Ni7AlSb2As2 (I4/mmm) by r2SCAN → average Bader volume per Ni atom 13.0 Å3, average Bader volume per Al atom 5.2 Å3, average Bader volume per Sb atom 22.1 Å3, average Bader volume per As atom 20.2 Å3
IrTiP (No. 11) by r2SCAN → average Bader volume per Ti atom 9.5 Å3, average Bader volume per Ir atom 17.7 Å3, average Bader volume per P atom 14.6 Å3
MnCdCu2S4 (No. 121) by r2SCAN → average Bader volume per Cu atom 13.3 Å3, average Bader volume per Cd atom 19.4 Å3, average Bader volume per Mn atom 12.5 Å3, average Bader volume per S atom 24.9 Å3
PaIn2NaTe4 (No. 10) by r2SCAN+rVV10 → average Bader volume per Na atom 10.3 Å3, average Bader volume per In atom 26.4 Å3, average Bader volume per Pa atom 23.5 Å3, average Bader volume per Te atom 43.5 Å3
Ga6Mg2La (No. 71) by r2SCAN → average Bader volume per La atom 24.2 Å3, average Bader volume per Mg atom 6.4 Å3, average Bader volume per Ga atom 24.6 Å3
SnSrO3 (No. 63) by r2SCAN → average Bader volume per Sr atom 15.2 Å3, average Bader volume per Sn atom 10.2 Å3, average Bader volume per O atom 13.6 Å3
Rb2BaHg2Se4 (C2/m) by r2SCAN+rVV10 → average Bader volume per Rb atom 29.8 Å3, average Bader volume per Ba atom 26.6 Å3, average Bader volume per Hg atom 25.8 Å3, average Bader volume per Se atom 38.4 Å3
In6BaGe2 (No. 123) by r2SCAN → average Bader volume per Ba atom 27.9 Å3, average Bader volume per In atom 26.5 Å3, average Bader volume per Ge atom 27.4 Å3